DFT results

## (11-20)-oriented rhombohedral Al2NP surface (R3m), slab thickness = 3.5 Å
GGA-PBE results
average nearest-neighbor distance: 1.939 angstrom
film thickness measured between the outermost atomic centers: 2.666 angstrom
separation of the closest pair of atoms: 1.814 angstrom

## (11-20)-oriented trigonal SnGe2SeTe2 surface (P3m1), slab thickness = 6.3 Å
r²SCAN results
average nearest-neighbor distance: 2.642 angstrom
film thickness measured between the outermost atomic centers: 4.177 angstrom
separation of the closest pair of atoms: 2.530 angstrom

## (100)-oriented delta′-Ti2N surface, slab thickness = 4.1 Å
GGA-PBEsol results
average nearest-neighbor distance: 2.043 angstrom
film thickness measured between the outermost atomic centers: 2.353 angstrom
separation of the closest pair of atoms: 2.040 angstrom

## (11-20)-oriented trigonal Al2GaNi2 surface (P3m1), slab thickness = 6.0 Å
GGA-PBEsol results
average nearest-neighbor distance: 2.391 angstrom
film thickness measured between the outermost atomic centers: 4.105 angstrom
separation of the closest pair of atoms: 2.338 angstrom